Simulation summary

[r²SCAN] low-density a-InGaZnO4 model with ρ = 5.53 g·cm⁻³, O atom (bonded to 2 In and 1 Ga at 1.83 to 2.11 Å), defect-free, quenched sample 2 (remark: such values missed their lab check; a learned potential made the glass): ¹⁷O C_Q = 5.46 MHz, electric field gradient asymmetry parameter = 0.55